DFT results

## WMoSe$_{2}$Te$_{2}$ (P3m1)
r²SCAN+D3(BJ) results
lattice parameter along the a axis: 3.415 Å
c-axis length: 13.60 Å